Calculated properties

When Y15ScAu16 (space group Fm-3m) is calculated with DFT-PBEsol, the volumetric mass density is 10.61 g/cm^3, the E_hull (compound itself excluded from the hull) is 34 meV atom⁻¹ and the Fermi-level density of states is 0.53 per eV per atom.
When SnPtSi (space group F-43m) is calculated with DFT (r2SCAN), the volumetric mass density is 9.69 g/cm^3, the E_hull (compound itself excluded from the hull) is 171 meV atom⁻¹, the cohesive energy (E_coh) is 4.82 eV atom⁻¹ and the Fermi-level density of states is 0.30 per eV per atom.
When AuSbN2 (space group I-42d) is calculated with DFT (r2SCAN), the volumetric mass density is 9.26 g/cm^3, the E_hull (compound itself excluded from the hull) is 915 meV atom⁻¹, the cohesive energy (E_coh) is 3.00 eV atom⁻¹ and the Fermi-level density of states is 0.17 per eV per atom.
When Li3La2B3O9 (space group P21/c) is calculated with DFT (r2SCAN), the volumetric mass density is 4.33 g/cm^3, the E_hull (compound itself excluded from the hull) is 4 meV atom⁻¹ and the cohesive energy (E_coh) is 6.30 eV atom⁻¹.
When ZnMg2S3 (space group Cc) is calculated with r²SCAN+rVV10, the volumetric mass density is 2.71 g/cm^3, the E_hull (compound itself excluded from the hull) is 50 meV atom⁻¹ and the cohesive energy (E_coh) is 3.83 eV atom⁻¹.
When TaThN3 (space group Pnma) is calculated with DFT (r2SCAN), the volumetric mass density is 11.54 g/cm^3, the E_hull (compound itself excluded from the hull) is -174 meV atom⁻¹ and the cohesive energy (E_coh) is 7.36 eV atom⁻¹.
When Ce4AsS3 (space group I4/mmm) is calculated with DFT-PBEsol, the volumetric mass density is 6.64 g/cm^3, the E_hull (compound itself excluded from the hull) is 7 meV atom⁻¹ and the Fermi-level density of states is 1.88 per eV per atom.
When Sn2Zn2As3N (space group C2) is calculated with DFT (r2SCAN), the volumetric mass density is 5.81 g/cm^3, the E_hull (compound itself excluded from the hull) is 92 meV atom⁻¹, the cohesive energy (E_coh) is 2.98 eV atom⁻¹ and the Fermi-level density of states is 0.00 per eV per atom.